Computed values

| Crystal | Case | Theory | Remark | Result |
|---|---|---|---|---|
| Sn on Ga's site with added H near the interface of amorphous HfO2 on amorphous InGa3Zn2O8 | 6.3 Å into the amorphous InGa3Zn2O8 from interface 1 | HSE06 hybrid DFT | one site in one model; not checked against measurements | binding energy (positive if bound) relative to a free H atom (Fermi level at the VBM of amorphous InGa3Zn2O8) 5.51 eV; binding energy (positive if bound) relative to a free H atom (Fermi level at mid-gap of amorphous InGa3Zn2O8) 4.08 eV; binding energy (positive if bound) relative to a free H atom (Fermi level at the CBM of amorphous InGa3Zn2O8) 2.65 eV |
| an O vacancy with added H near the interface of amorphous SiO2 on amorphous InGaZnO4 (model 2) | 1.3 Å into the amorphous InGaZnO4 from interface 2 | HISS | one site in one model; a lower structure may be missing; the passivant doesn't stay bonded at the defect; its depth differs with its charge; not checked against measurements | binding energy (positive if bound) relative to a free H atom (Fermi level at the VBM of amorphous InGaZnO4) 6.68 eV; binding energy (positive if bound) relative to a free H atom (Fermi level at mid-gap of amorphous InGaZnO4) 4.90 eV |
| Ga vacancy containing extra H near the interface of amorphous Al₂O₃ on amorphous InGaZnO₄ | 2.2 Å from interface 1 on the amorphous InGaZnO₄ side | r2SCAN meta-GGA | one site in one model; includes a wider rearrangement of the stack; the passivant doesn't stay bonded at the defect; its depth differs with its charge; not checked against measurements | binding energy (positive if bound) relative to a free H atom (charge +2 before and after) 5.06 eV; binding energy (positive if bound) relative to a free H atom (charge +1 before and after) 4.30 eV |
| O-deficient site (V_O) with added H close to the a-HfO₂/a-InGaZn₄O₇ interface | 0.9 Å from interface 2 on the amorphous InGaZn₄O₇ side | r2SCAN meta-GGA | one site in one model; a nearby site is lower; a lower state of another sort isn't counted; a lower structure may be missing; the passivant doesn't stay bonded at the defect; includes a wider rearrangement of the stack; not checked against measurements | binding energy (positive if bound) relative to a free H atom (charge +2 before and after) 5.05 eV; binding energy (positive if bound) relative to a free H atom (Fermi level at the VBM of amorphous InGaZn4O7) 5.05 eV |
| O-deficient site (V_O) with added H close to the a-Al₂O₃/a-InGaZn₄O₇ interface | 0.1 Å from interface 1 on the amorphous Al₂O₃ side | HSE06 hybrid DFT | one site in one model; not checked against measurements | binding energy (positive if bound) relative to a free H atom (charge +1 before and after) 3.48 eV |
| Si(001) surface covered with SiO₂ | Si dangling bond (backed by three Si, a model of the Pb1 centre) with added H near the interface, 0.7 Å deep in Si, measured from interface 2 | r2SCAN meta-GGA | one site in one model; a lower structure may be missing; the same calculation in HSE06 missed its lab check | binding energy (positive if bound) relative to a free H atom (charge 0 before and after) 3.50 eV; binding energy (positive if bound) relative to a free H atom (Fermi level at the VBM of Si) 3.50 eV; binding energy (positive if bound) relative to a free H atom (Fermi level at mid-gap of Si) 3.50 eV; binding energy (positive if bound) relative to a free H atom (Fermi level at the CBM of Si) 3.43 eV |
| an O vacancy with added H near the interface of amorphous HfO2 on amorphous In3GaZn2O8 | 0.0 Å into the amorphous HfO2 from interface 2 | HSE06 hybrid DFT | one site in one model; includes a wider rearrangement of the stack; a lower structure may be missing; the passivant doesn't stay bonded at the defect; not checked against measurements | binding energy (positive if bound) relative to a free H atom (Fermi level at the VBM of amorphous In3GaZn2O8) 5.29 eV; binding energy (positive if bound) relative to a free H atom (Fermi level at mid-gap of amorphous In3GaZn2O8) 4.16 eV; binding energy (positive if bound) relative to a free H atom (Fermi level at the CBM of amorphous In3GaZn2O8) 3.03 eV |
| H-decorated Si_In defect in the near-interface region of a-Al₂O₃ on bixbyite In₂O₃(001) | in bixbyite In₂O₃, 3.7 Å from interface 1 | r2SCAN meta-GGA | one site in one model; not checked against measurements | binding energy (positive if bound) relative to a free H atom (Fermi level at the VBM of bixbyite In2O3) 4.58 eV; binding energy (positive if bound) relative to a free H atom (Fermi level at mid-gap of bixbyite In2O3) 3.75 eV; binding energy (positive if bound) relative to a free H atom (Fermi level at the CBM of bixbyite In2O3) 2.91 eV |